Calculated properties

crystal & case & theory & remark & stable charge with the Fermi level at the VBM of amorphous ZrO2 [e] & stable charge with the Fermi level at the CBM of amorphous ZrO2 [e] \\
\hline
interstitial-type O defect near the boundary of non-crystalline ZrO$_{2}$ on non-crystalline Al$_{2}$O$_{3}$ & at a depth of 1.5 Å in amorphous Al$_{2}$O$_{3}$ from interface 1, first shell of 1 Al + 3 Zr for defect charge +2 and 3 Al + 1 Zr for -2 & r2SCAN & one site in one model; shallow levels aren't counted; includes a wider rearrangement of the stack; the defect moves or rebonds away from this site; its depth differs with its charge & 2 & -2 \\